Computed values

Q: What does r2SCAN give for dissolved Mg in Pd2Si (P-62m) (rich limits set by the pure elements or spontaneous vacancies, ignoring other compounds) (remark: this method missed its lab check; this route is in doubt)?
A: The equilibrium activation energy Q for diffusion via Pd vacancies in the Pd-rich limit, measured from its lowest-energy site is 4.66 eV and the Si-rich equilibrium activation enthalpy of diffusion via V_Pd, with its most stable site as the zero of energy is 1.68 eV.